Computed values

We ran SG4 on the point defect Cd_Sc in CuNiScMg (F-43m) (1 of 8 replaced) and found that its average DOS within approximately ±0.4 eV of the Fermi level is 0.607 states/eV per atom.

When Pt3In2 (P63/mmc) is calculated with DFT-PBEsol, the average DOS within approximately ±0.4 eV of the Fermi level is 0.224 states/eV per atom.

When PtSe (Fm-3m) is calculated with GFN1-xTB (tight binding), the average DOS within approximately ±0.4 eV of the Fermi level is 0.615 states/eV per atom, the elastic constant C11 is 235.4 GPa, the elastic constant C12 is 91.05 GPa and the elastic constant C44 is -7.01 GPa.

When the point defect Te_P (9-fold site) in Pd2P (Cmc2_1) (x_Te = 25%) is calculated with DFT-PBEsol, the average DOS within approximately ±0.4 eV of the Fermi level is 0.356 states/eV per atom.

When AlZr3C (Cmcm) is calculated with DFT-PBEsol, the average DOS within approximately ±0.4 eV of the Fermi level is 0.710 states/eV per atom.

When the point defect Cd_Ag in AgPd2Ca2 (C2/m) (1 of 6 replaced) is calculated with DFT-PBEsol (remark: doubtful: it relaxed to a cell whose proportions differ from the given one's by over 8%), the average DOS within approximately ±0.4 eV of the Fermi level is 0.367 states/eV per atom.

We ran DFT-r2SCAN on Ag2Te2Se (P-1) and found that its average DOS within approximately ±0.4 eV of the Fermi level is 0.508 states/eV per atom.

When Y3MgSr3S8 (R-3m) is calculated with DFT-PBEsol, the average DOS within approximately ±0.4 eV of the Fermi level is 0.186 states/eV per atom.

We ran DFT-PBEsol on the neutral point defect Li_i in Si5C3 (P3m1) (32-atom supercell) and found that its average DOS within approximately ±0.4 eV of the Fermi level is 0.174 states/eV per atom.

When the point defect Mo_Si in Co3Si (P6_3/mmc) (1 of 6 replaced) is calculated with OFR2 (remark: doubtful: a missing or small moment may come from starting with too little spin, or none), the average DOS within approximately ±0.4 eV of the Fermi level is 1.199 states/eV per atom.

When the point defect Fe_Rh in Cu2RhSc (P4/mmm) (1 of 8 replaced) is calculated with DFT-r2SCAN, the average DOS within approximately ±0.4 eV of the Fermi level is 0.223 states/eV per atom.

We ran r2SCAN+D3(BJ)-ATM on VPd5As (P4/mmm) and found that its average DOS within approximately ±0.4 eV of the Fermi level is 0.511 states/eV per atom, its spin polarization near E_F is 57.00 % and its largest single-site spin moment (m_max) is 2.077 μ_B.

We ran DFT-PBEsol on Mo8Ru (I4/mmm) and found that its average DOS within approximately ±0.4 eV of the Fermi level is 0.862 states/eV per atom.

We ran DFT-r2SCAN on the point defect As_Si (site 1 of 2) in Hf5Si4 (P4_12_12) (1 of 16 replaced) and found that its average DOS within approximately ±0.4 eV of the Fermi level is 0.457 states/eV per atom.

When the point defect Al_Mg in V2MgO4 (Imma) (1 of 4 replaced) is calculated with DFT-PBEsol, the average DOS within approximately ±0.4 eV of the Fermi level is 0.460 states/eV per atom, the spin polarization near E_F is 81.68 %, the total spin magnetic moment of the cell is 16.97 μ_B and the largest single-site spin moment (m_max) is 1.769 μ_B.

When the neutral point defect v_Al in AlFeSi (I4mm) (27-atom supercell) is calculated with DFT-r2SCAN, the average DOS within approximately ±0.4 eV of the Fermi level is 0.194 states/eV per atom, the spin polarization near E_F is 38.81 %, the total spin magnetic moment of the cell is 6 μ_B and the largest single-site spin moment (m_max) is 0.996 μ_B.